First-principles data

HSE run on Co2Ni, (001) film, about 10 Å thick ({100} on the underlying cubic axes) finished: workfunction = 4.42 eV
r²SCAN run on HfNb2MoC4 (space group C2/m), (010) surface, 4.7 Å film finished: workfunction = 3.94 eV
GGA-PBEsol run on Au₂SbTe(11-20) surface (space group R-3m), 4.0 Å thick layer finished: workfunction = 4.68 eV
GGA-PBEsol run on RhSn₂ intermetallic (space group I4/mcm), (1 0 1)-oriented surface, 8.5 Å thick layer finished: workfunction = 4.46 eV
HSE run on Co₂Pd₂Ni₅ intermetallic, film, in (100) orientation,, ≈10-Å-thick layer with the outermost Co substituted by Pt, indices in the ordered crystal's lattice basis finished: workfunction = 4.79 eV
r²SCAN run on Fe₂Co₃Ge (iron cobalt germanide) (space group P-3m1), (10-10)-oriented surface, 10.3 Å thick layer finished: workfunction = 4.37 eV
HSE run on In₂BiTe (indium bismuth telluride) (space group Cmcm), (0 0 1)-oriented surface, 6.1 Å thick layer finished: workfunction = 4.59 eV
GGA-PBEsol run on SrIr₂In₂ intermetallic (space group P4/nmm), (1 0 0)-oriented surface, 6.7 Å thick layer finished: workfunction = 3.69 eV